With TASK, we obtain for an oxygen vacancy (V_O) in the vicinity of the β-Ga₂O₃(2̄01)/amorphous SiO₂ interface (1.2 Å into the β-Ga2O3 from interface 2, at a site bonded to 3 Ga + 1 Si) (remark: one site in one model; not converged with the cell's size; the same calculation in HSE06 missed its lab check) a (+2/0) charge-state transition level above the valence-band edge of β-Ga₂O₃ of 2.84 eV.